DFT results

Ni4Cu3Al [I4/mmm] was studied in DFT-r2SCAN, where its density equals 8.50 g/cm³, its energy above competing phases equals 59 meV/atom, its cohesive energy equals 4.39 eV/atom and its states at Fermi level equals 0.53 per eV per atom.
Within DFT-r2SCAN, the (010) surface of Zr3AlO [Cmcm] is found to have an adsorption energy of whole H2 in r2SCAN of -0.43 eV.
Within DFT-r2SCAN, a (101) slab of double perovskite Sr2MgWO6 [I4/m] is found to have a surface energy of 1.4 J/m².
Interstitial Cu in ZnAl2GeN4 [I-42m] was studied in a hydrogen-like model (on r²SCAN's band mass) (remark: a hydrogen-like estimate), where its defect's donor level, below the conduction-band bottom equals 0.05 eV.